First-principles data

At the r²SCAN+rVV10 level, KLiAgBr3 (P21/m) shows a splitting of the top two valence bands of 0.00 eV.
According to DFT-r2SCAN, Li2HfTiPt2Ga2 (P-4m2) has a splitting of the top two valence bands of 0.02 eV.
At the r²SCAN+rVV10 level, monoclinic RbCeBr<sub>5</sub> (#15) shows a splitting of the top two valence bands of 0.00 eV.
According to DFT-r2SCAN, monoclinic NbSbO<sub>5</sub> (#15) has a splitting of the top two valence bands of 0.31 eV.
According to r²SCAN+rVV10, orthorhombic N<sub>2</sub>O (#62) has a splitting of the top two valence bands of 0.00 eV.
According to DFT-r2SCAN, tetragonal Li<sub>2</sub>HgHfF<sub>8</sub> (#82) has a splitting of the top two valence bands of 0.11 eV.
According to DFT-r2SCAN, monoclinic BaNi<sub>2</sub>S<sub>4</sub> (#11) has a splitting of the top two valence bands of 0.09 eV.
At the DFT-r2SCAN level, SrPbZn2F8 (I-4) shows a splitting of the top two valence bands of 1.03 eV.
At the r²SCAN+rVV10 level, monoclinic C<sub>10</sub>H<sub>8</sub>O<sub>8</sub>Zn (#15) shows a splitting of the top two valence bands of 0.00 eV.
According to DFT-r2SCAN, monoclinic Y<sub>4</sub>AlSiO<sub>8</sub>N (#14) has a splitting of the top two valence bands of 0.00 eV.
At the r²SCAN+rVV10 level, C8H12N6O7 (P21) shows a splitting of the top two valence bands of 0.00 eV.
According to r²SCAN+rVV10, monoclinic Cs<sub>3</sub>Al<sub>2</sub>P<sub>3</sub> (#11) has a splitting of the top two valence bands of 0.00 eV.
According to DFT-r2SCAN, orthorhombic NaGa(SeO<sub>3</sub>)<sub>2</sub> (#62) has a splitting of the top two valence bands of 0.00 eV.
At the DFT-r2SCAN level, cubic CaIn<sub>2</sub>O<sub>4</sub> (#227) shows a splitting of the top two valence bands of 0.00 eV.
According to r²SCAN+rVV10, monoclinic C<sub>16</sub>H<sub>16</sub>N<sub>2</sub> (#14) has a splitting of the top two valence bands of 0.00 eV.
According to r²SCAN+rVV10, monoclinic Rb<sub>3</sub>K<sub>2</sub>TlBr<sub>6</sub> (#12) has a splitting of the top two valence bands of 0.65 eV.